Simulation summary

HSE run on Cd₅BeTe₆ in P3m1 finished: E_form = -0.51 eV atom⁻¹
PET-OMat-S (machine-learned potential) run on Rh₅AgNi in R3m finished: E_form = 0.09 eV atom⁻¹
AM05 run on RbPbIBr2 in Cmc21 finished: E_form = -1.38 eV atom⁻¹
PET-OMat-S (machine-learned potential) run on Ta₂AuCuAg₄Te₈ in I4̄m2 finished: E_form = -0.26 eV atom⁻¹
RPA@PBEsol run on AlAgPtMo in F4̄3m (remark: doubtful: it includes the strain energy of another functional's geometry) finished: E_form = 0.03 eV atom⁻¹
GGA-PBEsol run on Rb2CrCl2Br2 in I4/mmm, spins ferromagnetic finished: E_form = -1.51 eV atom⁻¹
r²SCAN run on AlNiCeSi₃ in Cmcm finished: E_form = -0.46 eV atom⁻¹
r²SCAN+rVV10 run on Hf₂PbSrO₆ in Imm2 (remark: doubtful: it includes the strain energy of another functional's geometry) finished: E_form = -3.36 eV atom⁻¹
optB88-vdW run on Ga4SbBi3 in R3m (remark: doubtful: it includes the strain energy of another functional's geometry) finished: E_form = -0.02 eV atom⁻¹
GGA-PBEsol run on GaV₂O₆ in C2/m finished: E_form = -2.21 eV atom⁻¹
PET-OMat-S (machine-learned potential) run on Ti₃MgN in Pm3̄m finished: E_form = -0.75 eV atom⁻¹
MACE-MPA-0 (machine-learned potential) run on GdMnRuGe2 in I-4m2 (remark: not the ground state) finished: E_form = -0.60 eV atom⁻¹